First-principles data

At the PBEsol level, D022 Al3Ta (remark: without LO-TO splitting) shows a highest-frequency Γ mode without LO–TO splitting of 361 cm^-1.